Computed values

* gas-phase silylation reaction ZnCl$_{2}$ + SiH$_{4}$ → Zn(SiH$_{3}$)Cl + HCl: ωB97M-V//ωB97X-D3(BJ) (remark: not checked against measurements) enthalpy of reaction at 298 K 83.9 kJ/mol, ΔG$_{rxn}$ (100 °C, 1 bar) 77.7 kJ/mol, ΔG$_{rxn}$ (200 °C, 1 bar) 76.0 kJ/mol, ΔG$_{rxn}$ (300 °C, 1 bar) 74.2 kJ/mol, ΔG$_{rxn}$ (400 °C, 1 bar) 72.3 kJ/mol
* Pt2CdZn (P4/mmm): TASK (remark: not checked against measurements) (ρ₀λ)_a, constant mean free path 12.8 ×10⁻¹⁶ Ω m², ρ₀λ product along c (constant mean free path approximation) 9.88 ×10⁻¹⁶ Ω m², ρλ averaged over directions at constant λ 11.7 ×10⁻¹⁶ Ω m²
* amorphous In-Ga-Zn oxide (In:Ga:Zn = 3:1:1), In atom (bonded to 5 O at 2.05 to 2.31 Å) (the lower in coupling of 2 such), defect-free, quenched sample 2: LAK on r2SCAN geometries (remark: such values missed their lab check, which had only other elements; a learned potential made the glass) ¹¹⁵In C_Q -252 MHz
* a-GaZnO (Ga:Zn = 1:1), Zn atom (neighbours O at 1.96, 1.97, 1.98 and 2.01 Å; nearest metal Zn at 2.75 Å; 4.77 Å from the defect) at an O vacancy (charge +1; the missing O was bonded to 2 Ga and 2 Zn; nearest metals Ga at 1.8 Å, Ga at 1.8 Å, Zn at 2.3 Å, Zn at 2.4 Å and Zn at 3.5 Å): LAK on r2SCAN geometries (remark: not checked against measurements; a learned potential made the glass; the isotropic part lacks core polarization; this form is never the stable one in HSE06) A$_{iso}$(⁶⁷Zn) 11.0 MHz, smallest-magnitude ⁶⁷Zn A-tensor principal component 10.3 MHz, principal ⁶⁷Zn HFCC (middle in magnitude) 10.5 MHz, ⁶⁷Zn HFC tensor principal value of greatest magnitude 12.2 MHz
* model SiOCH: methylated a-SiO$_{2}$, 2.8 Si-CH$_{3}$ nm⁻², 1.4 OH nm⁻², pentanenitrile adsorbed, 1.45 nm² slab cell, gas phase at 10 Pa: transition-state theory on r2SCAN+rVV10 (remark: not checked against measurements; one patch of a glass that a learned potential made; the slab may have a lower form) lg θ$_{eq}$ for molecular adsorption at 250 °C, with no reactions considered -5.6
* monoclinic hafnium oxide, boron substituting for hafnium, spin state with total moment 2 μB for defect charge +1 and 1 μB for defect charge 0: HISS + one-dimensional multiphonon theory with HSE06 coupling (remark: it has rearranged away from the named sites; the same atoms are lower as another defect; the host also self-traps holes; near or past the s-wave limit, so it only shows fast capture; such values missed their lab check badly, and real capture can be far faster) σ$_{p}$ (direct multiphonon, 300 K, q = 0) 8.7e-15 cm²
* Al–I bond cleavage in Al(CH$_{3}$CH(CH$_{2}$)CH$_{3}$)3I* to give Al(CH$_{3}$CH(CH$_{2}$)CH$_{3}$)3* and I* on the Al-terminated (110) surface of Al$_{3}$Ti: harmonic transition-state theory on rev-vdW-DF2 (remark: this method missed its lab check on barriers; no saddle was found on the path) base-10 logarithm of the forward reaction rate constant in s⁻¹ at 200 °C 11.2, base-10 logarithm of the forward reaction rate constant in s⁻¹ at 300 °C 11.8, base-10 logarithm of the forward reaction rate constant in s⁻¹ at 400 °C 12.2, log10 of the backward rate constant in site⁻¹ s⁻¹ at 300 °C and unit coverages 11.4
* gas-phase reaction B(NHMe)3 → B(NHMe)2 + NHMe: a collision-limit estimate on ωB97M(2)//PBE0-D3(BJ) (remark: not checked against measurements) log10(k∞,max/s⁻¹) at 200 °C -34.8, log10(k∞,max/s⁻¹) at 300 °C -25.3, log10(k∞,max/s⁻¹) at 400 °C -18.6
* gaseous Fe(dmamp)2, dmamp: 1-dimethylamino-2-methyl-2-propoxo: ωB97M-V//PBE0-D3(BJ) (remark: a ground state's spin is unsure) spin multiplicity of the lowest-energy spin state 5
* SiH4 adsorbed on Si-terminated C54-TiSi2(111) precovered with 7.3 Cl per nm², 1.36 nm² cell: rev-vdW-DF2 (remark: the surface itself rearranges; the layer rearranges into a lower form than its reference; may include a further rebuilding of the surface) longest Si-H bond length in the adsorbate 1.50 Å
* single hydrogen atom at an oxygen vacancy site in amorphous In-Sn-Zn oxide, cation ratio In:Sn:Zn = 3:1:2, H bound to Zn/In at 1.65/1.97 Å, q = -1, no O closer to H than the one at 2.33 Å: r2SCAN meta-GGA (remark: a learned potential made the glass; this method's wavenumbers just missed their lab check) highest harmonic wavenumber of H 1602 cm^-1, Bader charge on H -0.47 e
* dissociative electron attachment to gas-phase WI$_{6}$ yielding I⁻ and WI$_{5}$: r2SCAN-D4//ωB97X-D3(BJ) (remark: not checked against measurements; the neutral has a lower form) thermochemical threshold at 0 K -2.06 eV
* IGZO (P2/m), fluorine in an interstitial position, ordered-cation model, N↑ − N↓ equivalent to 1 μB at q = 0 and 0 μB at q = -1: DD-r2SCAN (remark: one vibration describes it poorly; such values missed their lab check) HR factor, q = 0, starting at the q = -1 geometry 47, effective phonon energy at charge 0, 0/-1 configuration coordinate 21 meV, HR factor, q = -1, starting at the q = 0 geometry 66, effective phonon energy at charge -1, 0/-1 configuration coordinate 27 meV
* a (100) superlattice of rutile TiO2 and HfO2, 5 and 1 cation planes in turn, stress-free, space group P2, the ideal rutile cell's axes: PBEsol on r2SCAN+rVV10 geometries (remark: not checked against measurements; the rutile cell can't hold a distortion that may lower it) mean O Born charge Z* parallel to a -3.07 e, average Born dynamical charge of O along b -3.09 e, average Born effective charge of O along the c axis -3.63 e
* hydroxylated ZnO (wurtzite) (0001), 5.6 bridging OH/nm^2, reaction O-H* + InEt3 → O-InEt2* + C2H6 (first ligand exchange), 1.08 nm² surface cell: RPBE//r2SCAN+rVV10 (remark: not checked against measurements; the polar slab has an unscreened field) adsorption energy before reaction (negative if bound) -0.05 eV, overall reaction energy, from separated reactants to separated products -1.00 eV, reaction energy at the most stable site found, from separated reactants to separated products -1.20 eV, energy of reaction from isolated reactants to adsorbed products, before any product desorbs -0.69 eV, desorption energy E$_{des}$ (gaseous product) -0.31 eV
* molybdenum disilicide, ledge along [1$\bar{1}$1] on the (110)-oriented surface, C11b structure, unreconstructed, one layer high, from the vicinal (3 2 -1) surface with terraces 9.8 Å wide, second lowest-energy edge termination in PBEsol at midway chemical potentials, whose least coordinated atom is Si with 5 neighbours, with 1 more Si atom per period than the crystal and its terraces would have, for the Si atom with 7 neighbours within 3.13 Å: DFT (PBEsol) outward relaxation perpendicular to the vicinal surface relative to the bulk-terminated position -0.05 Å, mean bond-length relaxation (d − d$_{bulk}$)/d$_{bulk}$ -0.3 %
* Rh adatom on freestanding perfect graphene, biaxially stretched by 6%, relaxed adsorbed position, 72 atoms per periodic cell of the sheet: r2SCAN+rVV10 work function of the face carrying the atom 4.36 eV
* conversion of surface-bound Zn(C2H5) and IrCl3 into surface-bound Zn(C2H5)Cl and IrCl2 on Ir(111): RPBE//rev-vdW-DF2 energy barrier measured from the isolated adsorbed reactants 1.01 eV
* BN(C(CH$_{3}$)(NCH$_{3}$))(CH$_{3}$) adsorbed on the Ni(111) surface: optB88-vdW//rev-vdW-DF2 (remark: the same calculation in rev-vdW-DF2 missed its lab check) ΔE$_{form}$ (ref. BH$_{3}$(g), NH$_{3}$(g), CH$_{4}$(g), H$_{2}$(g)) 1.26 eV
* amorphous phosphosilicate with a 1:8 phosphorus-to-silicon atom ratio (represented by Si$_{32}$P$_{4}$O$_{74}$), reaction P=O + NH3 → P(NH2)-OH of one molecule with one P=O bond, attack on P at one representative 1.46 Å double bond whose O is attached to 1 P, with P–O distances of 1.46, 1.55, 1.57 and 1.57 Å around the attacked atom: transition-state theory on r2SCAN+rVV10 (remark: not checked against measurements; the glass is a bond-switching model; other bonds change too; no tunnelling or back reaction) log10 of the reaction rate per bond in s⁻¹ at 400 °C, in equilibrium with the gas at 1 bar -5.6, log10 of the reaction rate per bond in s⁻¹ at 900 °C, in equilibrium with the gas at 1 bar -0.9
* gaseous ScCp2H: PBE0-D3(BJ) permanent dipole moment 1.95 D, energy of the highest occupied molecular orbital -6.50 eV, calculated ε$_{LUMO}$ − ε$_{HOMO}$ 5.13 eV, zero-point vibrational correction 456.2 kJ/mol, S°(298 K) 415 J/(mol K), harmonic ν̃ of the most intense IR band 807 cm^-1
* second transition state in the aqueous cleavage of the Si-O bond of Si(OPO(OH)2)(OSiH3)2-OSiH3 (a cluster model of SiO2) by HF, 3 further explicit waters, etchant at 1 mol/L, associative path; at this point: H transfer: B3LYP-D4/C-PCM interatomic distance r(Si-O) for the bond to the departing group 1.824 Å, imag. freq. (abs. value) 544 cm^-1
* Sc-doped wurtzite GaN with Sc on 41.7% of cation sites, (0001) film, +3% biaxial strain, one Ga$_{28}$Sc$_{20}$N$_{48}$ SQS, single-domain: r2SCAN+rVV10 (remark: not checked against measurements) second-order elastic constant C11 255 GPa, second-order elastic constant C12 130 GPa, second-order elastic constant C13 120 GPa, second-order elastic constant C33 139 GPa, second-order elastic constant C44 95 GPa
* clean α-Al$_{2}$O$_{3}$(0001), N atom (bonded to 2 C and Si, and to Al of the surface; one of 2 alike) of intact adsorbed SiH2(NEt2)2, coverage = 0.73/nm2: r2SCAN ΔSCF on r2SCAN+rVV10 geometries (remark: its lab check passed, but had no case like this; partly dissociated, with a bond stretched by over 18%) N 1s BE (vs. E$_{vac}$ of the adsorbate-free surface, one-point calibration to experiment) 403.42 eV
* reactant complex of the gas-phase reaction HfCpCl3 + Si(OCH3)(OSiH3)3 → Hf(OSi(OSiH3)3)Cl3 + cyclo[CH(CH3)CHCHCHCH], singlet; second reactant: a molecular model of a methoxy group; surface modeled: silica: ωB97X-D3(BJ) molar entropy at 298 K and 1 bar referenced to the isolated reactants -266.4 J/(mol K), Hf–O distance for the extra bond between the two reactants 2.36 Å, Hf–O Mayer BO (additional inter-reactant bond) 0.24, Hirshfeld charge of the first reactant fragment -0.15 e
* monolayer GeSe in the SnS structure, biaxial strain ε = +4%, relaxation started from a polar configuration: PBEsol with spin-orbit coupling (remark: not checked against measurements) calculated band gap E$_{g}$ 1.19 eV
* wurtzite GaN doped with Mg on 18.8% of cation sites and charge-compensated by vacancies on 6.25% of the N sites, stress-free, Ga$_{39}$Mg$_{9}$N$_{45}$ SQS supercell, one configuration: r2SCAN+rVV10 (remark: not checked against measurements) kt² 3.1 %
* Mo(321) with adsorbed MoO$_{2}$(CH$_{3}$)Br: rev-vdW-DF2 (remark: some starts fell apart, so it may be short-lived) net adsorbate charge (Bader partitioning of the electron density) -2.14 e, adsorption-induced work function change at a coverage of one adsorbate per 1.11 nm² 0.00 eV, highest harmonic vibrational frequency of the adsorbate 2985 cm^-1
* Ru_3 cluster supported on a WSe$_{2}$ monolayer, lowest-energy structure found, unreacted with the surface: DFT (PBEsol) (remark: the same calculation in r2SCAN+rVV10 missed its lab check; rests on an intact structure that is metastable against reacting with the surface) E$_{detach}$ (one atom to an isolated adatom) 2.47 eV
* Mo(HBr)(NH2)Br3 adsorbed on Mo/N-terminated β-Mo2N(001): r2SCAN+rVV10//rev-vdW-DF2 (remark: the same calculation in rev-vdW-DF2 missed its lab check; may include the slab's own magnetism; some starts fell apart, so it may be short-lived) ΔE$_{form}$ (ref. Mo(s), HBr(g), NH$_{3}$(g), H$_{2}$(g)) -7.46 eV
* dissociative electron capture by B(CF$_{3}$)$_{3}$ in the gas phase giving B(CF$_{3}$)$_{2}$ + CF$_{3}$⁻: B2GP-PLYP-D3(BJ)//ωB97X-D3(BJ) (remark: not checked against measurements) thermochemical threshold at 0 K 2.56 eV
* oxidative addition reaction Rh(CH$_{2}$CHCH$_{2}$)(CO) + SiH$_{4}$ → RhH(CH$_{2}$CHCH$_{2}$)(SiH$_{3}$)(CO) in the gas phase: ωB97X-D3(BJ) (remark: the bond is only partly broken in the product) Hirshfeld charge of the rhodium atom in the product 0.19 e